| Formula | System | Method | Remark | Result |
|---|---|---|---|---|
| Si(100)-(2×1), with one F on each dimer atom | surface Si atom (bonded to 2 Si, and to O of the adsorbate; 1.4 Å below the adsorbate-free surface's top heavy atom) beside intact adsorbed MoO2Cl2, coverage 0.85 per nm² | r2SCAN ΔSCF on r2SCAN+rVV10 geometries | its lab check passed, but had no case like this; a bond of the surface opens | Si 2p3/2 core ionization energy (relative to the vacuum level of the surface with no adsorbate, calibrated using one experimental peak) 106.14 eV; silicon 2p3/2 core-electron binding energy shift (ΔCEBE) from the same level in the substrate 0.60 eV; initial-state contribution to the substrate-referenced silicon 2p3/2 binding-energy shift 0.28 eV; screening component of the substrate-referenced silicon 2p3/2 binding-energy shift 0.32 eV |
| α-cristobalite SiO2(101) slab with single (Q3) silanols at a coverage of 4.9 nm⁻² | Si atom (in C2H7O3Si; bonded to 3 O, and to O of the surface) of the adsorbed product of the step O-Si(nPr)(OMe)2* + H2O → O-Si(OH)(OMe)2* + C3H8 (earlier: Si(nPr)(OMe)3 binds at O-H and loses OMe as MeOH), coverage 0.61 per nm² | PBEsol ΔSCF on r2SCAN+rVV10 geometries | its lab check passed, but had no case like this; the product may have lower forms | Si 2p3/2 core ionization energy (relative to the vacuum level of the surface with no adsorbate, calibrated using one experimental peak) 108.16 eV; silicon 2p3/2 core-electron binding energy shift (ΔCEBE) from the same level in the substrate -0.25 eV |
| bare NiSi(010), in the setting Pnma, whose b is the shortest axis | surface Si atom (bonded to 4 Ni and Si, and to I of the adsorbate; level with the adsorbate-free surface's top heavy atom; one of 2 alike) beside intact adsorbed SiH2I2, coverage 0.89 per nm² | PBEsol ΔSCF on r2SCAN+rVV10 geometries | its lab check passed, but had no case like this; the thin slab distorts; the surface is metastable, as it has a lower form; partly dissociated, with a bond stretched by over 18%; at best metastable, as a reacted form is lower | E_B(Si 2p3/2) (E_F = 0, calibrated to one experimental line) 99.83 eV; silicon 2p3/2 core-electron binding energy shift (ΔCEBE) from the same level in the substrate 0.07 eV |
| a-Si3N4 with 4.3 NH2/nm² and 4.3 NH/nm² | surface Si atom (bonded to 4 N; 3.6 Å below the adsorbate-free surface's top heavy atom) beside intact adsorbed BuNH2, coverage 0.86 per nm² | HSE06 ΔSCF on r2SCAN+rVV10 geometries | its lab check passed, but had no case like this; one small patch, and a learned potential made the glass; the surface is metastable, as it has a lower form; a bond of the surface opens | Si 2p3/2 core ionization energy (relative to the vacuum level of the surface with no adsorbate, calibrated using one experimental peak) 105.44 eV; silicon 2p3/2 core-electron binding energy shift (ΔCEBE) from the same level in the substrate 0.17 eV |
| bare CoSi2(111), ending in a Si-Co-Si trilayer | surface Si atom (bonded to 3 Co and Si, and to C of the adsorbate; level with the adsorbate-free surface's top heavy atom) beside intact adsorbed HCHO, coverage 0.91 per nm² | RPBE ΔSCF on r2SCAN+rVV10 geometries | its lab check passed, but had no case like this | E_B(Si 2p3/2) (E_F = 0, calibrated to one experimental line) 99.08 eV; silicon 2p3/2 core-electron binding energy shift (ΔCEBE) from the same level in the substrate -0.42 eV |
| bare cubic TaN(100), distorted | Si atom (bonded to N of the surface) of reacted SiCl4 (split into Si (on N) and 4 × Cl (on Ta)), coverage 0.65 per nm² | PBEsol ΔSCF on r2SCAN+rVV10 geometries | its lab check passed, but had no case like this; the thin slab distorts; the surface is metastable, as it has a lower form; the slab is probably too thin, so it may be 0.4 eV off; other products may be lower | E_B(Si 2p3/2) (E_F = 0, calibrated to one experimental line) 101.26 eV |